Compound; Case; Theory; Remark; Vacancy-assisted diffusion activation energy measured from the Ta self-diffusion value (difference of migration barriers, less the binding to the vacancy) [eV]
Au on Ta's site in amorphous Ni50Ta50; mean over sites; RPBE on r2SCAN geometries; "the same calculation in r2SCAN missed its lab check; a learned potential made the glass; only 2 sites gave a value; sites were chosen for an easy hop of the host's atom"; -0.01